Simulation summary

formula, symmetry, case, theory, remark, result
baddeleyite (zirconium(IV) oxide), -, "Co substitutional on Zr (Co_Zr), charge 0, spin 5/2, about C1 symmetry, nucleus: O with 1 Co at 1.84 Å and 2 Zr at 2.11 to 2.18 Å, 1.84 Å from the atom with the most spin", PBEsol on HSE06 geometries, -, Fermi contact hyperfine coupling a_iso of ¹⁷O -15.0 MHz; anisotropic part b of the ¹⁷O hyperfine interaction (A∥ = a_iso + 2b) 3.18 MHz; e²qQ/h for ¹⁷O -1.21 MHz; net spin within the atom's Voronoi cell 0.400 electrons
monoclinic hafnium(IV) oxide, -, "Zr–Cu defect pair (Zr_Hf–Cu_i), charge +2, spin 1/2, about C1 symmetry, nucleus: O with 1 Cu at 1.91 Å and 3 Hf at 2.15 to 2.21 Å, 1.91 Å from the atom with the most spin", PBEsol on HSE06 geometries, -, Fermi contact hyperfine coupling a_iso of ¹⁷O -33.6 MHz; anisotropic part b of the ¹⁷O hyperfine interaction (A∥ = a_iso + 2b) -18.7 MHz; e²qQ/h for ¹⁷O -3.66 MHz; net spin within the atom's Voronoi cell 0.112 electrons
beta-Ga2O3, C2/m, "Fe on Ga's site next to Zn on Ga's site, charge 0, spin 2, on the Ga site with 4 O at a mean 1.84 Å and the Ga site with 6 O at a mean 2.00 Å, about C1 symmetry, nucleus: O with 1 Fe at 1.75 Å, 1 Zn at 2.03 Å and 1 Ga at 2.05 Å, 1.75 Å from the atom with the most spin", PBEsol on HSE06 geometries, -, Fermi contact hyperfine coupling a_iso of ¹⁷O -4.91 MHz; anisotropic part b of the ¹⁷O hyperfine interaction (A∥ = a_iso + 2b) 7.03 MHz; e²qQ/h for ¹⁷O -4.14 MHz; net spin within the atom's Voronoi cell 0.224 electrons
HfZrO4 (hafnium zirconate), Pc, "Ta–vacancy defect pair (Ta_Hf–V_O), polar orthorhombic phase, Hf and Zr in alternate (001) planes, charge -2, spin 1/2, on the O site with 1 Hf and 2 Zr at a mean 2.11 Å, about C1 symmetry, nucleus: O with 2 Zr at 2.03 to 2.16 Å and 1 Hf at 2.09 Å, 3.61 Å from the atom with the most spin", DD-PBE0 on HSE06 geometries, -, Fermi contact hyperfine coupling a_iso of ¹⁷O -6.30 MHz; anisotropic part b of the ¹⁷O hyperfine interaction (A∥ = a_iso + 2b) -2.35 MHz; net spin within the atom's Voronoi cell 0.026 electrons
sapphire (aluminum(III) oxide), -, "Ga–Cu defect pair (Ga_Al–Cu_i), charge +2, spin 1/2, about C1 symmetry, nucleus: O with 4 Al at 1.90 to 2.10 Å and 1 Cu at 2.00 Å, 2.0 Å from the atom with the most spin", PBEsol on HSE06 geometries, -, Fermi contact hyperfine coupling a_iso of ¹⁷O -14.1 MHz; anisotropic part b of the ¹⁷O hyperfine interaction (A∥ = a_iso + 2b) -10.2 MHz; e²qQ/h for ¹⁷O 1.91 MHz; net spin within the atom's Voronoi cell 0.055 electrons
rutile tin(IV) oxide, -, "Ni substitutional on Sn (Ni_Sn), charge -2, spin 1, about D2h symmetry, nucleus: O with 3 Sn at 2.04 to 2.09 Å, 4.69 Å from the atom with the most spin, mean of 2 alike", HSE, -, Fermi contact hyperfine coupling a_iso of ¹⁷O -3.45 MHz; anisotropic part b of the ¹⁷O hyperfine interaction (A∥ = a_iso + 2b) -0.35 MHz; e²qQ/h for ¹⁷O 6.39 MHz; electric field gradient asymmetry parameter 0.19; net spin within the atom's Voronoi cell 0.004 electrons; atomic s spin population ρ_s (PAW sphere) 0.001 electrons
zircon-type hafnium(IV) silicate, -, "Fe substitutional on Hf (Fe_Hf), charge 0, spin 3, about C1 symmetry, nucleus: O with 1 Si at 1.63 Å, 1 Fe at 2.11 Å and 1 Hf at 2.26 Å, 2.11 Å from the atom with the most spin", HSE, the ground state is unsure, Fermi contact hyperfine coupling a_iso of ¹⁷O -12.1 MHz; anisotropic part b of the ¹⁷O hyperfine interaction (A∥ = a_iso + 2b) -1.59 MHz; net spin within the atom's Voronoi cell 0.084 electrons; atomic s spin population ρ_s (PAW sphere) 0.009 electrons; p-projected spin magnetization within the atom's PAW sphere 0.068 electrons